Relaxed structures from a DFT study of the reaction SiH2Cl2* → SiH2Cl* + Cl* on Si-terminated Mo3Si(110) precovered with 14.8 F per nm²

They can include metastable forms and reference structures, such as a clean host or a free molecule. Learned potentials proposed many of the starting structures, and made any amorphous part.

A slab (F20Mo48Si24), relaxed in rev-vdW-DF2 with the first 32 atoms held:
92
Lattice="11.9807 0 0 -3.9936 11.2955 0 0 0 25" pbc="T T F"
Si 5.99 0 6
Si 9.984 1.412 6
Si 1.997 2.824 6
Si 5.99 4.236 6
Si -1.997 5.648 6
Si 1.997 7.06 6
Si 5.99 8.472 6
Si -1.997 9.884 6
Mo 0.499 0.706 6.865
Mo 3.494 0.706 6.865
Mo -0.499 3.53 6.865
Mo 8.486 3.53 6.865
Mo 4.493 6.354 6.865
Mo 7.488 6.354 6.865
Mo 0.499 9.178 6.865
Mo 3.494 9.178 6.865
Mo 7.987 0.706 7.729
Mo 5.99 2.118 7.729
Mo 3.994 3.53 7.729
Mo 1.997 4.942 7.729
Mo 0 6.354 7.729
Mo -1.997 7.766 7.729
Mo 7.987 9.178 7.729
Mo 5.99 10.589 7.729
Mo 1.498 2.118 8.594
Mo 10.483 2.118 8.594
Mo 6.489 4.942 8.594
Mo 9.485 4.942 8.594
Mo 2.496 7.766 8.594
Mo 5.491 7.766 8.594
Mo -1.498 10.589 8.594
Mo 1.498 10.589 8.594
Si 3.999 1.433 9.422
Si 7.95 2.829 9.418
Si 0.022 4.248 9.421
Si 3.989 5.608 9.411
Si 8.017 7.079 9.402
Si 0.003 8.456 9.418
Si 4 9.909 9.411
Si 0.016 0.025 9.452
Mo 6.537 9.261 10.275
Mo 9.469 0.643 10.402
Mo 6.542 0.775 10.403
Mo 5.424 3.441 10.431
Mo 2.522 3.603 10.425
Mo 1.457 6.304 10.404
Mo -1.436 6.434 10.39
Mo -2.552 9.154 10.408
Mo 9.988 3.531 11.012
Mo 6.01 6.395 11.027
Mo 2.007 0.718 11.138
Mo 8.048 4.981 11.14
Mo 3.984 7.77 11.065
Mo 2.002 9.209 11.114
Mo -0.005 10.579 11.051
Mo -0.022 2.115 11.166
Mo 4.311 1.869 12.022
Mo 7.698 2.25 11.977
Mo 0.322 4.811 11.982
Mo 3.633 5.197 11.991
Mo 8.291 7.654 11.986
Mo -0.361 7.922 11.987
Mo 4.419 10.4 11.993
Mo 7.527 10.632 12.038
Si 6.143 4.318 12.691
Si 5.971 8.48 12.653
Si 1.655 2.406 13.215
Si 2.495 7.537 13.225
Si -1.634 10.418 13.236
Si 1.834 10.689 13.228
Si 10.53 1.864 13.292
Si 9.266 5.371 13.321
F 5.4 0.965 13.729
F 8.861 1.704 13.69
F -1.065 5.507 13.687
F 3.274 2.698 13.777
F 6.723 3.16 13.802
F 1.195 3.963 13.795
F 5.079 4.906 13.848
F 2.758 5.92 13.793
F 0.897 7.382 13.781
F -1.208 8.828 13.758
F -3.19 10.135 13.84
F 8.929 6.952 13.945
F 3.433 10.896 13.87
F 10.785 0.338 13.953
F 1.177 1.634 14.541
F 10.829 2.811 14.549
F 3.219 8.187 14.504
F 1.261 9.942 14.525
F -1.01 11.157 14.513
F 8.788 4.595 14.635
